Simulation summary

## Si, substitutional Pt impurity paired with interstitial F, charge +1, Cs but nearly C3v symmetry, local vibrational mode: the only one found about its light atoms, mainly a stretch of Si-F
RPBE at r2SCAN's lattice results
remark: further local modes may be missing
harmonic vibrational frequency (64-site supercell, single k-point): 766 cm-1

## amorphous SiO2 slab bearing 4.1 OH per square nanometer of surface, band of the rock of CH3 bonded to Si (the highest in wavenumber of 3 such; 2 modes per cell) at the reacting site before the step O-H* + O-SiMe2(NMe2)* → (O)2SiMe2* + HNMe2 (earlier: SiMe2(NMe2)2 binds at O-H and loses NMe2 as HNMe2), cell area 1.5 nm²
rev-vdW-DF2 results
remark: such values missed their lab check in r2SCAN+rVV10; one small patch, and a learned potential made the glass
intensity-weighted ⟨ν̃_harm⟩: 823 cm-1

## β-Si3N4(0001) surface terminated with 6.0 NH2 and 6.0 NH per nm², gain peak (mostly the symmetric N-H stretch of weakly hydrogen-bonded NH2 bonded to Si) in the infrared difference spectrum (after less before, reacting groups only, field normal to the surface, 20 cm-1 line width) of the step N-H* + SiMe3Cl → N-SiMe3* + HCl, cell area 1.5 nm²
r2SCAN+rVV10 results
remark: such values missed their lab check in r2SCAN+rVV10; the product may have lower forms
harmonic wavenumber: 3515 cm-1